compound & space group & case & functional & remark & result & lab value \\
\hline
cubic Ba3Ta4O12 & Im-3m, no. 229 & - & HSE06 & - & N(E) within ~0.4 eV of E_F 0.154 states/eV per atom; G_Hill 121.8 GPa; isotropic Young's modulus in the Voigt–Reuss–Hill (VRH) scheme 305.4 GPa; elastic tensor component C11 420.8 GPa; elastic tensor component C12 100.5 GPa; elastic tensor component C44 101.2 GPa & - \\
tetragonal TiHg2Cd & P4/mmm, no. 123 & Vac_Hg^{0} defect, 32 atoms per supercell & r2SCAN & - & N(E) within ~0.4 eV of E_F 0.592 states/eV per atom; spin polarisation of the electronic states near the Fermi level 0.70 %; net magnetic moment of the simulation cell (spin only) 13.93 μ_B; maximum local spin moment 1.481 μ_B & - \\
rhombohedral ordered CdS0.125Se0.125Te0.75 & R3m, no. 160 & Vac_Cd^{0} defect (site 5 of 8), 48 atoms per supercell & r2SCAN & - & average outward relaxation of the first-neighbor shell around the defect -0.253 Å; largest atomic shift in the host crystal 0.269 Å & - \\
orthorhombic AlPO4 (aluminum orthophosphate) & Cmcm, no. 63 & - & DD-r2SCANH & - & calculated largest energy gap near the Fermi level 9.583 eV; calculated ε(lowest unoccupied) − ε(highest occupied) 9.583 eV & AlPO4 (phase not stated): optical gap = 8.1 eV \\
hexagonal Au3Ag2Sn3 (10-11) surface & P63/mcm, no. 193 & 11.2 Å thick film & PBEsol & - & γ_surf 0.70 J m-2 & - \\
tetragonal Ba2IrAuGe (110) surface & P4/nmm, no. 129 & 6.5 Å thick film & r2SCAN & doubtful: it includes the strain energy of another functional's geometry & γ_surf 0.60 J m-2 & - \\
InAl3P3As & Cm & (010) surface, 9.9 Å film & r2SCAN+D3(BJ)-ATM & - & VBM depth below vacuum 5.75 eV & - \\
cubic MnAl (manganese aluminum) & Pm-3m, no. 221 & - & HISS & - & N(E) within ~0.4 eV of E_F 0.285 states/eV per atom; spin polarisation of the electronic states near the Fermi level -53.35 %; maximum local spin moment 3.920 μ_B & MnAl (τ, P4/mmm): ordered moment = 1.94 μB (for Mn) \\